DFT results

Li₁₃Zn₄N₇ (R3m, No. 160) by r2SCAN meta-GGA → B0 78 GPa
Zr₃Cu₃GeSi₂ (Fmmm, No. 69) by r2SCAN meta-GGA → B0 148 GPa
Mg₂InAsTe₂ (P6₃mc, No. 186) by r²SCAN+rVV10 → B0 44 GPa
Sc₂NiAs (Pmc2₁, No. 26) by r2SCAN meta-GGA → B0 110 GPa
HfIn (Cmcm, No. 63) by GGA-PBEsol → B0 107 GPa
LiY7Si8 (Pmmn) by r2SCAN meta-GGA → B0 81 GPa
Lu2Hf3S9 (C2/m) by r²SCAN+D4 → B0 38 GPa
KVTe₂ (C2/m, No. 12) by r²SCAN+rVV10 → B0 39 GPa
CaFe3Ga2 (P6/mmm) by r2SCAN meta-GGA → B0 96 GPa
Li₂MgSiS₄ (Pmn2₁, No. 31) by r2SCAN meta-GGA → B0 45 GPa
BaSiO₃ (barium metasilicate) (Pnma, No. 62) by r2SCAN meta-GGA → B0 76 GPa
CaCoRuSi₂ (Cmme, No. 67) by r2SCAN meta-GGA → B0 119 GPa
Sr2Mg4SbAs3 (P-3m1) by r²SCAN+rVV10 → B0 50 GPa
Mn₇Pt₂I₁₄ (P-3, No. 147) by r²SCAN+U+rVV10 → B0 20 GPa
Y₃Ir₃Si (C2/m, No. 12) by r2SCAN meta-GGA → B0 116 GPa
Mo₂O₃ (molybdenum sesquioxide) (Ia-3, No. 206) by r²SCAN+U → B0 186 GPa